{"compound": "orthorhombic ordered Hf0.5Zr0.5O2", "space_group": "Cmmm", "system": "substitutional sulfur on the oxygen site, at the 4j Wyckoff position with 2 Hf and 1 Zr nearest neighbors averaging 2.10 Å, under the most favorable growth conditions for the defect, Δμ_S = -0.11 eV and Δμ_O = -2.95 eV with respect to the pure elements", "method": "r2SCAN with HSE06 band edges", "remark": "the host itself is unstable; the chemical potentials are unsure; not checked against measurements", "defect formation energy at the valence band maximum (q = +4) [eV]": -5.61, "defect formation energy at the valence band maximum (q = +2) [eV]": -1.12, "defect formation energy at the valence band maximum (q = +1) [eV]": 0.43, "defect formation energy at the valence band maximum (q = 0) [eV]": 1.87, "energy of defect formation with the Fermi level at the gap centre [eV]": 1.87}
{"compound": "monoclinic zirconium dioxide", "space_group": "P21/c", "system": "tungsten in an interstitial position, best-case growth conditions for incorporation, μ_W = 0 eV with the elemental standard state as zero", "method": "r2SCAN with HSE06 band edges", "remark": "a lower state may be missing; not checked against measurements", "defect formation energy at the valence band maximum (q = +3) [eV]": -4.30, "defect formation energy at the valence band maximum (q = +2) [eV]": -1.17, "defect formation energy at the valence band maximum (q = +1) [eV]": 2.45, "defect formation energy at the valence band maximum (q = 0) [eV]": 6.58, "energy of defect formation with the Fermi level at the gap centre [eV]": 3.51}
{"compound": "zinc-blende CdS", "space_group": "F-43m", "system": "Sn on S's site, in the growth that favours it most, with chemical potentials relative to the elements of 0 eV for Sn and -1.61 eV for S", "method": "r2SCAN with HSE06 band edges", "remark": "an unsure finite-size correction; not checked against measurements", "defect formation energy at the valence band maximum (q = +4) [eV]": -1.29, "defect formation energy at the valence band maximum (q = +3) [eV]": -0.44}
{"compound": "4H-silicon carbide", "space_group": "P63mc", "system": "substitutional iron on the carbon site, substitutional 2a site bonded to 4 Si, mean bond length at the site 1.89 Å, chemical-potential limit that minimises the formation energy, μ_Fe − μ_Fe(elemental) = -0.17 eV, μ_C − μ_C(elemental) = -0.22 eV", "method": "r2SCAN with HSE06 band edges", "remark": "not checked against measurements", "defect formation energy at the valence band maximum (q = +2) [eV]": 2.82, "defect formation energy at the valence band maximum (q = +1) [eV]": 3.88, "defect formation energy at the valence band maximum (q = 0) [eV]": 5.62, "defect formation energy at the valence band maximum (q = -1) [eV]": 8.89, "defect formation energy at the valence band maximum (q = -2) [eV]": 11.73, "energy of defect formation with the Fermi level at the gap centre [eV]": 5.45}
{"compound": "anatase TiO2", "space_group": "I41/amd", "system": "Au on Ti's site, in the growth that favours it most, with chemical potentials relative to the elements of 0 eV for Au and -7.8 eV for Ti", "method": "r2SCAN with HSE06 band edges", "remark": "not checked against measurements", "defect formation energy at the valence band maximum (q = +1) [eV]": 2.06, "defect formation energy at the valence band maximum (q = 0) [eV]": 4.10, "defect formation energy at the valence band maximum (q = -1) [eV]": 6.17, "defect formation energy at the valence band maximum (q = -2) [eV]": 8.99, "defect formation energy at the valence band maximum (q = -3) [eV]": 11.34, "energy of defect formation with the Fermi level at the gap centre [eV]": 3.87}